{"compound": "HfZr3Sb2P2", "space_group": "P3m1", "system": "(11-20) surface, 9.5 Å film", "method": "SG4", "work function [eV]": 3.9}
{"compound": "Sc3CoCu2", "space_group": "Cmmm", "system": "tungsten-for-scandium substitution (8-fold site), 8.33% W", "method": "PBEsol", "a [Å]": 4.478, "unit cell dimension b [Å]": 13.35, "c-axis lattice parameter [Å]": 3.157, "mean dopant-site bond length (CN = 8) [Å]": 2.534, "relative change in volume per atom [%]": -0.803}
{"compound": "La3In2Ga2", "space_group": "C2/m", "system": "(001) surface plane, 7.8 Å film", "method": "PBEsol", "work function [eV]": 3.2}
{"compound": "PtS2", "space_group": "R-3m", "system": "sheet, 1 layer", "method": "LDA", "cleaving energy [J m-2]": 0.4}
{"compound": "NaZnP", "space_group": "P6_3/mmc", "system": "neutral antisite zinc on the sodium sublattice, 24-atom cell, from the pure elements", "method": "r2SCAN+rVV10+SOC", "remark": "doubtful: it includes the strain energy of another functional's geometry", "ΔE_f [eV]": 2.6}
{"compound": "LaTi2Ga4", "space_group": "I4/mmm", "system": "(100) surface plane, 6.8 Å film", "method": "r²SCAN", "surface energy per unit area [J m-2]": 1.4}
{"compound": "Ir4Rh6Ni3Pt", "space_group": "P1", "method": "r²SCAN", "cell volume per atom [Å3/atom]": 13}
{"compound": "MnRhP", "space_group": "Pnma", "method": "HSE06", "calculated band gap E_g [eV]": 0.0}
{"compound": "MgZr2Ti", "space_group": "P4/mmm", "system": "(110) surface, 8.5 Å film", "method": "SOGGA", "work function [eV]": 3.7}
{"compound": "NiAg2Cu3Ir", "space_group": "Cm", "method": "MACE-MPA-0 (machine-learned potential)", "polycrystalline shear wave velocity [km s⁻¹]": 1.923, "elastic Debye temperature θ_D [K]": 267.9}
{"compound": "Y3RuO7", "space_group": "C222_1", "system": "zirconium-for-yttrium substitution (6-fold site), 1 in 12", "method": "BEEF-vdW", "remark": "not the ground state; doubtful: it includes the strain energy of another functional's geometry", "energy of substitution [eV]": 0.2}
{"compound": "SrCa3Pt", "space_group": "Pm-3m", "method": "MACE-MPA-0 (machine-learned potential)", "incompressibility [GPa]": 28}